When layered hexagonal (held flat) Al0.67Sc0.33N with Ca on 2.08% of the cation sites and Ti on 2.08% of the cation sites (stress-free, one quasi-random Al30Sc16TiCaN48 cell) is calculated with DFT-LDA (remark: not checked against measurements), the lattice constant a is 3.426 Å and the lattice constant c is 4.240 Å.